Computed values

Compound & System & Theory & Remark & Result \\
\hline
gaseous SnEt4⁺ & doublet, cation of: tetraethyltin & ωB97X-D3(BJ) & - & zero-point energy 7.061 eV \\
gaseous Zn(OiPr)⁺ & singlet, cation of: isopropoxozinc & ωB97X-D3(BJ) & the ion is at best metastable & zero-point energy 2.643 eV \\
gaseous InBrI⁻ & singlet, anion of: bromoiodoindium & ωB97X-D3(BJ) & - & zero-point energy 0.023 eV \\
gaseous SnH2Cl⁻ & singlet, anion of: chlorodihydridotin & ωB97X-D3(BJ) & - & zero-point energy 0.334 eV \\
gaseous Ge(CH2tBu)Cl3⁻ & doublet, anion of: trichloro(neopentyl)germane & ωB97X-D3(BJ) & - & zero-point energy 4.182 eV \\
gaseous WCl3⁻ & quintet, anion of: tungsten trichloride & ωB97X-D3(BJ) & - & zero-point energy 0.075 eV \\
gaseous SiH3O⁻ & singlet, anion of: siloxy radical & ωB97X-D3(BJ) & - & zero-point energy 0.710 eV; lowest harmonic vibrational frequency 732 1/cm; highest normal-mode frequency (harmonic) 2036 1/cm \\
gaseous RhH2F⁻ & doublet, anion of: fluorodihydridorhodium & ωB97X-D3(BJ) & - & zero-point energy 0.365 eV \\
gaseous SiH2(NiPr2)⁺ & singlet, cation of: (diisopropylamido)dihydridosilicon & ωB97X-D3(BJ) & - & zero-point energy 5.839 eV \\
gaseous TaPhF4⁻ & doublet, anion of: tetrafluoro(phenyl)tantalum & ωB97X-D3(BJ) & - & zero-point energy 2.626 eV \\
gaseous SiH(NHtBu) & name: (tert-butylamido)hydridosilicon & ωB97X-D3(BJ) & - & zero-point energy 4.015 eV \\
gaseous Sn(SiH3)4 & name: tetrakis(silyl)tin & ωB97X-D3(BJ) & - & zero-point energy 2.729 eV \\